{"compound": "GeSi4C5", "space_group": "I-4m2", "method": "DFT (PBEsol)", "elastic constant C33 [GPa]": 372.4, "elastic constant C44 [GPa]": 229.9, "Poisson's ratio (Hill average)": 0.174, "Vickers hardness (empirical estimate) [GPa]": 26.94, "longitudinal speed of sound in a polycrystal [km/s]": 10.87, "transverse speed of sound in a polycrystal [km/s]": 6.828}